Simulation summary

When rhombohedral B2CV6 (space group R-3, No. 148) is calculated with DFT (r2SCAN) (remark: doubtful: the cell and its end members may not have kept one structure), the enthalpy of mixing ΔH_mix from the P-3m1 end members CV2 and BV2 is 4.308 meV per atom.